DFT results

Within PBEsol, the band of the Si-H stretch of SiH bonded to three Si (one mode per cell) at the reacting site after the step H2O(g) → OH* + H* (at the two atoms of one dimer (bare Si and bare Ge)) on Si (001) (2×1 phase, H-capped elsewhere) (cell area 2.4 nm²) (remark: the product may have lower forms) is found to have a harmonic normal-mode frequency of 2077 1/cm.
Within r2SCAN+rVV10, the band of the skeletal bend at Hf bonded to three N and S (mixed with the skeletal bend at N bonded to two C and Hf; torsion of CH3 bonded to N; one mode per cell) at the reacting site after the step S-H* + Hf(NMe2)4 → S-Hf(NMe2)3* + HNMe2 on Ge(100)-(2×1) surface made up of H–Ge–Ge–SH dimers with all SH groups on one side of the row (cell area 1.3 nm²) (remark: the product may have lower forms) is found to have a harmonic normal-mode frequency of 323 1/cm and a vibrational wavenumber in the harmonic approximation with hydrogen exchanged for deuterium of 297 1/cm.
A defect pair of C on the Si site and a Mg substitutional on Si in 4H-silicon carbide (4H polytype, charge -2, C1 symmetry, local vibrational mode: the 2nd highest of 4, mostly of atoms other than the defect's C, in a phonon gap) was studied in r²SCAN (remark: its lab check passed, but had no case like this), where its mode frequency (harmonic) equals 680 1/cm and its ω_harm (¹²C → ¹³C at the defect's C) equals 677 1/cm.
Within PBEsol at r2SCAN's lattice, Ga on As's site next to interstitial Li in zinc-blende GaAs (space group F-43m) (charge -1, C3v symmetry, local vibrational mode: the 2nd highest of 3, 2-fold degenerate) is found to have an ω_harm (64-site cell, 1 k-point) of 345 1/cm.
The band of the symmetric C-H stretch of CH3 bonded to Si (one mode per cell) at the reacting site before the step F* + SiMe3* → SiMe3F (earlier: SiMe3F dissociates at its bond to F) on bare Mo(110) (1.1 nm² cell) was studied in rev-vdW-DF2 (remark: such values missed their lab check in r2SCAN+rVV10), where its harmonic normal-mode frequency equals 2913 1/cm.
A F substitutional on Te in sphalerite-type cadmium telluride (charge -1, C2v symmetry, local vibrational mode: the highest of 2, an asymmetric Cd-F-Cd stretch) was studied in RPBE at r2SCAN's lattice, where its ω_harm (64-site cell, 1 k-point) equals 305 1/cm.
Within rev-vdW-DF2, the band of the bend of OH bonded to Si (the higher in wavenumber of 2 such; one mode per cell) at the reacting site after the step Hf-O-H* + InMe3 → Hf-O-InMe2* + CH4 (earlier: HfCl4 binds at O-H and loses Cl as HCl, then H2O replaces the grafted group's Cl with OH, releasing HCl (three times)) on SiO₂(101) (α-cristobalite, 4.9 single silanols/nm²) (cell area 1.6 nm²) (remark: such values missed their lab check in r2SCAN+rVV10; the product may have lower forms) is found to have a harmonic normal-mode frequency of 1047 1/cm.
Within rev-vdW-DF2, the band of the wag of NH2 bonded to Hf and Si (the lower in wavenumber of 2 such; one mode per cell) at the reacting site after the step N-HfCl2(NH2)* + NH3 → N-HfCl(NH2)2* + HCl (earlier: HfCl4 binds at N-H and loses Cl as HCl, then NH3 replaces the grafted group's Cl with NH2, releasing HCl) on β-Si3N4(0001) with 6.0 NH2 and 6.0 NH per nm² (1.5 nm² cell) (remark: such values missed their lab check in r2SCAN+rVV10; the product may have lower forms) is found to have a harmonic normal-mode frequency of 822 1/cm.
Within r2SCAN+rVV10, the band of the S-H stretch of weakly hydrogen-bonded SH2 bonded to Zn (the higher in wavenumber of 2 such; one mode per cell) at the reacting site before the step S-H* + HfCl4 → S-HfCl3* + HCl on H₂S/zb-ZnS(110) (one molecule per top-layer Zn, 1/3 dissociated into SH and H) (cell area 1.2 nm²) is found to have a harmonic normal-mode frequency of 2401 1/cm and a vibrational wavenumber in the harmonic approximation with hydrogen exchanged for deuterium of 1725 1/cm.
A defect pair of a Ti substitutional on Hf and a H interstitial defect in zircon-type hafnium silicate (charge 0, C1 symmetry, local vibrational mode: the 3rd highest of 3, a bend or wag of H across its bond to O, in a phonon gap) was studied in HSE06 at r2SCAN's lattice (remark: its lab check passed, but had no case like this), where its mode frequency (harmonic) equals 746 1/cm.
Within rev-vdW-DF2, the band of the rock of CH3 bonded to N (the highest in wavenumber of 3 such; one mode per cell) at the reacting site after the step SiMe3* → SiMe2* + Me* (earlier: SiMe3(NMe2) dissociates at its bond to NMe2) on Ru(0001) (clean) (cell area 1.0 nm²) (remark: such values missed their lab check in r2SCAN+rVV10; the product may have lower forms) is found to have a harmonic normal-mode frequency of 1169 1/cm.
The band of the C-C stretch of CH bonded to two C and Ru (the higher in wavenumber of 2 such; 2 modes per cell) at the reacting site after the step RuCp2 → Ru(C5H5)* + C5H5* on bare Rh(111) (1.0 nm² cell) was studied in PBEsol (remark: such values missed their lab check in r2SCAN+rVV10; the product may have lower forms), where its ω_harm (intensity-weighted mean) equals 1354 1/cm.
The band of the skeletal bend at N bonded to two C and two Cu (mixed with the rock of CH3 bonded to N; symmetric Cu-N stretch of N bonded to two C and two Cu; one mode per cell) at the reacting site after the step SiMe3(NMe2) → SiMe3* + NMe2* on Cu(100) (clean) (cell area 1.0 nm²) was studied in PBEsol (remark: such values missed their lab check in r2SCAN+rVV10; the product may have lower forms), where its harmonic normal-mode frequency equals 468 1/cm.
Within r2SCAN+rVV10, the band of the rock of CH3 bonded to Si (the highest in wavenumber of 3 such; 3 modes per cell) at the reacting site after the step N-H* + SiMe3(NMe2) → N-SiMe3* + HNMe2 on m-HfO₂(001), aminated, with bridging NH₂ and bridging OH densities of 3.8 and 3.8 per nm² respectively (cell area 1.1 nm²) (remark: such values missed their lab check in r2SCAN+rVV10; the product may have lower forms) is found to have an ω_harm (intensity-weighted mean) of 880 1/cm and a vibrational wavenumber in the harmonic approximation with hydrogen exchanged for deuterium of 776 1/cm.
Within r2SCAN+rVV10, the band of the O-H stretch of hydrogen-bonded OH bonded to two Al (the highest in wavenumber of 4 such; one mode per cell) at the reacting site after the step O-H* + (O)2HfCl2* → (O)3HfCl* + HCl (earlier: HfCl4 binds at O-H and loses Cl as HCl, then the grafted group loses Cl as HCl to another O-H) on hydroxylated α-Al₂O₃(0001) surface with 15.3 bridging OH groups per nm² (cell area 1.4 nm²) (remark: such values missed their lab check in r2SCAN+rVV10; the product may have lower forms) is found to have a harmonic normal-mode frequency of 3834 1/cm and a vibrational wavenumber in the harmonic approximation with hydrogen exchanged for deuterium of 2792 1/cm.
A defect pair of a Sc substitutional on Al and the N self-interstitial in wurtzite aluminum nitride (charge +1, Cs symmetry, local vibrational mode: the only one, mainly a stretch of N-N) was studied in PBEsol at r2SCAN's lattice, where its mode frequency (harmonic) equals 1556 1/cm.
Within rev-vdW-DF2, the band of the O-H stretch of hydrogen-bonded OH bonded to Ga and In (one mode per cell) at the reacting site before the step O-H* + HfCl4 → O-HfCl3* + HCl on amorphous InGaZnO₄ slab bearing 6.9 OH per square nanometer of surface (cell area 1.2 nm²) (remark: such values missed their lab check in r2SCAN+rVV10; one small patch, and a learned potential made the glass) is found to have a harmonic normal-mode frequency of 3225 1/cm.
A defect pair of a H interstitial defect and a H interstitial defect in HfZrO₄ (HZO) (space group Pc) (polar orthorhombic phase, Hf and Zr in alternate (001) planes, charge -2, C1 symmetry, local vibrational mode: the 4th highest of 6) was studied in r²SCAN, where its mode frequency (harmonic) equals 1272 1/cm and its wavenumber ν̃ in the harmonic approximation for ²H on both H sites of the defect equals 922 1/cm.
A defect pair of a N substitutional on P and a Ga-site vacancy in zinc-blende gallium phosphide (space group F4̄3m) (charge -3, C3v symmetry, local vibrational mode: the highest of 2, 2-fold degenerate) was studied in HSE06 at r2SCAN's lattice, where its ω_harm (64-site cell, 1 k-point) equals 649 1/cm.
Within PBEsol, the band of the antisymmetric deformation of CH3 bonded to Si (6 modes per cell) at the reacting site before the step SiMe3* → SiMe2* + Me* (earlier: SiMe3(NMe2) dissociates at its bond to NMe2) on Ir(111) (clean) (cell area 1.0 nm²) (remark: such values missed their lab check in r2SCAN+rVV10) is found to have an ω_harm (intensity-weighted mean) of 1364 1/cm.
A defect pair of a Fe substitutional on Ga and a Li interstitial defect in wurtzite gallium nitride (charge 0, Cs symmetry, local vibrational mode: the 5th highest of 6, mostly of atoms other than the defect's Li, in a phonon gap) was studied in r²SCAN (remark: its lab check passed, but had no case like this), where its mode frequency (harmonic) equals 472 1/cm and its harmonic mode frequency ω (defect Li as ⁶Li instead of ⁷Li) equals 472 1/cm.
Within RPBE, a defect pair of a Cl substitutional on Se and an O substitutional on Se in 2H-tungsten diselenide (space group P6₃/mmc) (2H polytype, at the measured lattice, charge +1, C3v symmetry, local vibrational mode: the 3rd highest of 4) (remark: may lie within the host's longitudinal optical band) is found to have a mode frequency (harmonic) of 307 1/cm.
Within PBEsol at r2SCAN's lattice, a defect pair of an Y substitutional on Ti and a H interstitial defect in anatase (titanium dioxide) (charge 0, C1 but nearly Cs symmetry, local vibrational mode: the highest of 2, mainly a stretch of O-H) is found to have a mode frequency (harmonic) of 3470 1/cm.
The band of the C-O stretch of CO bonded to Mo (the lower in wavenumber of 2 such; 4 modes per cell) at the reacting site after the step Mo(CO)6 → Mo(CO)5* + CO* on Al(111) (clean) (cell area 1.1 nm²) was studied in PBEsol (remark: such values missed their lab check in r2SCAN+rVV10; the product may have lower forms), where its ω_harm (intensity-weighted mean) equals 1994 1/cm.
Within HSE06 at r2SCAN's lattice, a defect pair of a Be substitutional on Ga and a C substitutional on O in beta-gallium(III) oxide (space group C2/m) (charge +1, at a 4-fold site of Ga, 4-fold site of Ga and a 3-fold site of O, C1 symmetry, local vibrational mode: the 3rd highest of 3, shared by the defect's Be and C) (remark: its lab check passed, but had no case like this) is found to have a mode frequency (harmonic) of 1023 1/cm.
A defect pair of a Mg substitutional on Sc and a H interstitial defect in cubic scandia (space group Ia3̄) (charge 0, C1 symmetry, local vibrational mode: the highest of 3, mainly a stretch of O-H) was studied in PBEsol at r2SCAN's lattice (remark: rough, as the stretch pulls hard on its neighbours), where its mode frequency (harmonic) equals 2546 1/cm.
Y on La's site next to interstitial H in hexagonal La2O3 (space group P-3m1) (charge +1, C1 symmetry, local vibrational mode: the 2nd highest of 3, a bend or wag of H across its bond to O) was studied in RPBE at r2SCAN's lattice, where its mode frequency (harmonic) equals 1119 1/cm.